DFT results

We ran r2SCAN on type-I clathrate silicon in Pm-3n, no. 223 and found that its Si–Si nearest-neighbor distance is 2.34 Å.

We ran r2SCAN on Cs2KRuOF5 in I4mm and found that its minimum ruthenium–oxygen bond distance d_min is 1.77 Å, its minimum ruthenium–fluorine bond distance d_min is 2.01 Å, its minimum potassium–fluorine bond distance d_min is 2.56 Å and its minimum cesium–fluorine bond distance d_min is 3.21 Å.

When K2AuP in Cmcm, no. 63 is calculated with r2SCAN+rVV10, the minimum gold–phosphorus bond distance d_min is 2.40 Å and the minimum potassium–phosphorus bond distance d_min is 3.27 Å.

We ran r2SCAN on AgZn2Ga in R3m and found that its minimum zinc–gallium bond distance d_min is 2.72 Å and its minimum silver–zinc bond distance d_min is 2.73 Å.

When Sc4PdAl12 in Im-3m is calculated with r2SCAN, the minimum palladium–aluminum bond distance d_min is 2.44 Å, the Al–Al nearest-neighbor distance is 2.73 Å and the minimum scandium–aluminum bond distance d_min is 2.96 Å.

When CuCr5Se8 in F-43m, no. 216 is calculated with r2SCAN, the minimum copper–selenium bond distance d_min is 2.41 Å and the minimum chromium–selenium bond distance d_min is 2.44 Å.

We ran r2SCAN+rVV10 on C11H7ClO3 in P-1, no. 2 and found that its minimum carbon–hydrogen bond distance d_min is 1.08 Å, its minimum carbon–oxygen bond distance d_min is 1.22 Å, its C–C nearest-neighbor distance is 1.36 Å and its minimum carbon–chlorine bond distance d_min is 1.74 Å.

When Rb4MgPu3O12 in Im-3m, no. 229 is calculated with r2SCAN, the minimum plutonium–oxygen bond distance d_min is 1.95 Å, the minimum magnesium–oxygen bond distance d_min is 2.28 Å and the minimum rubidium–oxygen bond distance d_min is 3.00 Å.

We ran r2SCAN+rVV10 on Ta2PtSe6 in C2/m, no. 12 and found that its minimum platinum–selenium bond distance d_min is 2.50 Å and its minimum tantalum–selenium bond distance d_min is 2.56 Å.

We ran r2SCAN+U on Li3TiV3O8 in C2/m and found that its minimum titanium–oxygen bond distance d_min is 1.95 Å, its minimum vanadium–oxygen bond distance d_min is 2.00 Å and its minimum lithium–oxygen bond distance d_min is 2.14 Å.

We ran r2SCAN+rVV10 on C11H9Cl2N3O5 in P-1, no. 2 and found that its minimum hydrogen–nitrogen bond distance d_min is 1.02 Å, its minimum carbon–hydrogen bond distance d_min is 1.08 Å, its minimum oxygen–nitrogen bond distance d_min is 1.22 Å, its minimum carbon–nitrogen bond distance d_min is 1.32 Å, its minimum carbon–oxygen bond distance d_min is 1.35 Å and its C–C nearest-neighbor distance is 1.38 Å.

When CrPd14In in P4/mmm, no. 123 is calculated with r2SCAN, the minimum chromium–palladium bond distance d_min is 2.75 Å, the Pd–Pd nearest-neighbor distance is 2.75 Å and the minimum palladium–indium bond distance d_min is 2.78 Å.

We ran r2SCAN on Ba4La3F17 in P1, no. 1 and found that its minimum lanthanum–fluorine bond distance d_min is 2.38 Å, its minimum barium–fluorine bond distance d_min is 2.62 Å and its F–F nearest-neighbor distance is 2.77 Å.

We ran r2SCAN+U on Cu2FeSbO6 in P1 and found that its minimum copper–oxygen bond distance d_min is 1.93 Å, its minimum iron–oxygen bond distance d_min is 1.94 Å and its minimum antimony–oxygen bond distance d_min is 1.95 Å.

We ran r2SCAN on Ca3Ag4Al7 in C2/m and found that its minimum silver–aluminum bond distance d_min is 2.64 Å and its minimum calcium–silver bond distance d_min is 3.09 Å.

We ran r2SCAN+U on Ba3Cu3Sc4O12 in I4/mcm, no. 140 and found that its minimum copper–oxygen bond distance d_min is 1.95 Å, its minimum scandium–oxygen bond distance d_min is 2.04 Å and its minimum barium–oxygen bond distance d_min is 2.68 Å.

When Y2NS in P63/mmc, no. 194 is calculated with r2SCAN, the minimum yttrium–nitrogen bond distance d_min is 2.46 Å and the minimum yttrium–sulfur bond distance d_min is 2.80 Å.

We ran r2SCAN on TiAl12 in Im-3 and found that its minimum titanium–aluminum bond distance d_min is 2.74 Å.

We ran r2SCAN on Mg2Ru5GaP2 in P4/mbm, no. 127 and found that its minimum ruthenium–phosphorus bond distance d_min is 2.26 Å, its minimum ruthenium–gallium bond distance d_min is 2.60 Å and its minimum magnesium–phosphorus bond distance d_min is 2.69 Å.

When RhIr2Ga6 in P-3m1, no. 164 is calculated with r2SCAN, the minimum rhodium–gallium bond distance d_min is 2.53 Å and the minimum iridium–gallium bond distance d_min is 2.54 Å.

We ran r2SCAN+rVV10 on C14H16F2O2 in P-1, no. 2 and found that its minimum hydrogen–oxygen bond distance d_min is 0.98 Å, its minimum carbon–hydrogen bond distance d_min is 1.08 Å, its C–C nearest-neighbor distance is 1.33 Å, its minimum carbon–fluorine bond distance d_min is 1.37 Å and its minimum carbon–oxygen bond distance d_min is 1.41 Å.

When Rb2SiSe3 in C2/m, no. 12 is calculated with r2SCAN+rVV10, the minimum silicon–selenium bond distance d_min is 2.22 Å and the minimum rubidium–selenium bond distance d_min is 3.36 Å.

We ran r2SCAN on Y6Si2Bi in Immm, no. 71 and found that its Si–Si nearest-neighbor distance is 2.43 Å, its minimum yttrium–silicon bond distance d_min is 2.89 Å and its minimum yttrium–bismuth bond distance d_min is 3.22 Å.

When Bi6Ti3WO18 in P1, no. 1 is calculated with r2SCAN, the minimum titanium–oxygen bond distance d_min is 1.76 Å, the minimum tungsten–oxygen bond distance d_min is 1.82 Å and the minimum bismuth–oxygen bond distance d_min is 2.18 Å.

We ran r2SCAN on Ti4Ta2Nb2W in P-1, no. 2 and found that its minimum titanium–tungsten bond distance d_min is 2.66 Å, its minimum tantalum–tungsten bond distance d_min is 2.73 Å and its minimum tantalum–niobium bond distance d_min is 2.79 Å.

We ran r2SCAN on La2Ir4CuSn3 in P-4m2, no. 115 and found that its minimum iridium–tin bond distance d_min is 2.61 Å, its minimum iridium–copper bond distance d_min is 2.63 Å and its minimum lanthanum–iridium bond distance d_min is 3.30 Å.

When La3MnS6 in Cmc21 is calculated with r2SCAN+rVV10, the minimum manganese–sulfur bond distance d_min is 2.26 Å and the minimum lanthanum–sulfur bond distance d_min is 2.78 Å.

When FeCoNi2 in Cmmm, no. 65 is calculated with r2SCAN, the minimum iron–cobalt bond distance d_min is 2.47 Å and the Ni–Ni nearest-neighbor distance is 2.47 Å.

We ran r2SCAN on Ca2Pd4As3P in P-4m2 and found that its minimum palladium–arsenic bond distance d_min is 2.45 Å, its minimum palladium–phosphorus bond distance d_min is 2.46 Å and its minimum calcium–arsenic bond distance d_min is 3.27 Å.

When Cs4Y3PaS8 in R-3m, no. 166 is calculated with r2SCAN+rVV10, the minimum protactinium–sulfur bond distance d_min is 2.77 Å, the minimum yttrium–sulfur bond distance d_min is 2.77 Å and the minimum cesium–sulfur bond distance d_min is 3.45 Å.

We ran r2SCAN on Ni2CuAl3 in P4/mmm, no. 123 and found that its minimum nickel–aluminum bond distance d_min is 2.47 Å and its minimum copper–aluminum bond distance d_min is 2.55 Å.

We ran r2SCAN on ScRh2Sn2 in Pmmn, no. 59 and found that its minimum rhodium–tin bond distance d_min is 2.69 Å and its minimum scandium–rhodium bond distance d_min is 2.72 Å.